Ni$_{2}$HfSi$_{2}$ [I4/mmm, tetragonal], pressure: 10 GPa; WC; volume 12.7 Å^3/atom
HgMn$_{4}$SeTe$_{4}$ [I-4, tetragonal]; MACE-MPA-0 (machine-learned potential) (remark: not the ground state); volume 32.1 Å^3/atom